Crystal & Space group & Functional & Result \\
\hline
SnRhRuFe & F-43m & DFT (r2SCAN) & interband ε2 (0.5 eV) 9.5; interband ε2 (0.75 eV) 14; interband ε2 (1 eV) 14; interband ε2 (1.25 eV) 16; interband ε2 (1.5 eV) 23; interband ε2 (2 eV) 26 \\
Sc$_3$AsP$_2$ & Pnma & DFT (r2SCAN) & interband ε2 (0.5 eV) 3.0; interband ε2 (0.75 eV) 0.72; interband ε2 (1 eV) 4.1; interband ε2 (1.25 eV) 15; interband ε2 (1.5 eV) 16; interband ε2 (2 eV) 14 \\
PdNiMg$_2$ & Fm-3m & DFT (r2SCAN) & interband ε2 (3 eV) 8.6; interband ε2 (5 eV) 3.6 \\
Sr2Rh2Sn & Fdd2 & DFT (r2SCAN) & interband ε2 (3 eV) 9.5; interband ε2 (5 eV) 4.5 \\
SnZn$_6$Ca$_{12}$ & Im-3 & DFT (r2SCAN) & interband ε2 (3 eV) 5.1; interband ε2 (5 eV) 3.2 \\
InAu$_5$Cu$_4$ & P4/mmm & DFT (r2SCAN) & interband ε2 (3 eV) 7.9; interband ε2 (5 eV) 4.7 \\
NbHfLaN$_3$ & P2$_1$/m & DFT (r2SCAN) & interband ε2 (0.5 eV) 34; interband ε2 (0.75 eV) 18; interband ε2 (1 eV) 13; interband ε2 (1.25 eV) 9.7; interband ε2 (1.5 eV) 10; interband ε2 (2 eV) 9.8 \\
In$_3$PdRh$_2$ & P-3m1 & DFT (r2SCAN) & interband ε2 (3 eV) 9.7; interband ε2 (5 eV) 9.9 \\
Sn$_3$AgCu$_4$La$_2$ & P-4m2 & DFT (r2SCAN) & interband ε2 (0.5 eV) 49; interband ε2 (0.75 eV) 40; interband ε2 (1 eV) 30; interband ε2 (1.25 eV) 23; interband ε2 (1.5 eV) 21; interband ε2 (2 eV) 16 \\
Ca2NbPt3Si4 & P-4m2 & DFT (r2SCAN) & interband ε2 (0.5 eV) 51; interband ε2 (0.75 eV) 38; interband ε2 (1 eV) 28; interband ε2 (1.25 eV) 28; interband ε2 (1.5 eV) 24; interband ε2 (2 eV) 24 \\
BaAg2BSe4 & I-42m & DFT (r2SCAN) & interband ε2 (0.5 eV) 17; interband ε2 (0.75 eV) 14; interband ε2 (1 eV) 6.0; interband ε2 (1.25 eV) 3.2; interband ε2 (1.5 eV) 3.0; interband ε2 (2 eV) 1.0 \\
IrCo & I4$_1$/amd & DFT (r2SCAN) & interband ε2 (3 eV) 20; interband ε2 (5 eV) 6.7 \\
Pd$_2$Ba$_7$Na$_3$ & Cmmm & DFT (r2SCAN) & interband ε2 (0.5 eV) 44; interband ε2 (0.75 eV) 30; interband ε2 (1 eV) 24; interband ε2 (1.25 eV) 17; interband ε2 (1.5 eV) 11; interband ε2 (2 eV) 4.8 \\
Au$_3$PdTi$_8$ & P4/mmm & DFT (r2SCAN) & interband ε2 (0.5 eV) 45; interband ε2 (0.75 eV) 42; interband ε2 (1 eV) 31; interband ε2 (1.25 eV) 31; interband ε2 (1.5 eV) 38; interband ε2 (2 eV) 26 \\
Ga$_3$ZnAu$_4$Y$_2$ & P-4m2 & DFT (r2SCAN) & interband ε2 (0.5 eV) 76; interband ε2 (0.75 eV) 45; interband ε2 (1 eV) 29; interband ε2 (1.25 eV) 16; interband ε2 (1.5 eV) 19; interband ε2 (2 eV) 9.5 \\
PtGe & C2/m & DFT (r2SCAN) & interband ε2 (3 eV) 14; interband ε2 (5 eV) 10 \\